DFT results

Ir3Se4Te2 (space group Cm, no. 8)
functional: AM05
remark: doubtful: it includes the strain energy of another functional's geometry
E_f: -0.3 eV atom⁻¹